crystal	symmetry	case	method	remark	result	measured
Cu3 Li1 S4 Ti1	P4̄3m	-	PET-MAD-S 1.6 (machine-learned potential)	-	longitudinal speed of sound in a polycrystal 4.976 km/s; transverse speed of sound in a polycrystal 2.747 km/s; elastic Debye temperature 345.8 K	-
BeCd2O3	Imm2	-	r2SCAN meta-GGA	-	electron effective mass 0.21 electron masses	-
MgS	P42/mnm	-	mBJ	-	calculated band gap 5.1 eV	-
Ag2 Cl6 Mg1 Sn1	R3	-	PET-MAD-S 1.6 (machine-learned potential)	-	volume 25 Å³ per atom	-
Mg4SSe3	Pm-3m	-1.6% uniaxial strain along [110]	optPBE-vdW	-	energy relative to the unstrained cell 1.877 meV/atom; uniaxial stress, positive in tension -1.855 GPa	-
Cu1 Ti3	Pm3̄n	in the Ti₃Pd lattice	WC	doubtful: the average over energy may be far from the value at the Fermi level itself, and can even change the other way	density of states within about 0.2 eV of the Fermi level 1.302 states/eV per atom	-
Bi4 O4 Se3	Amm2	-1.2% (010) biaxial strain	r2SCAN meta-GGA	without LO-TO splitting	highest zone-center phonon 421 cm⁻¹	-
Cu1 P1	Cmcm	-	HSE12s+SOC	-	calculated band gap 0.0 eV	-
In1 N3 Sc2	P3̄m1	(0001) plane strained biaxially by -3.6%, remaining dimensions unchanged	DFT (PBEsol)	-	energy relative to the unstrained cell 53.65 meV/atom; mean in-plane stress, positive in tension -21.93 GPa	-
Ba4PtP	P2/m	-	DFT-LDA	doubtful: it includes the strain energy of another functional's geometry	formation energy -0.7 eV per atom	-
Cu1 Ta1 Zn2	P4mm	-	PET-OMat-S (machine-learned potential)	-	formation energy 0.0 eV per atom	-
3R-YCuO₂	-	-	HSE06 hybrid DFT	-	calculated band gap 3.9 eV	YCuO2 (phase not stated): optical gap = 3.5 eV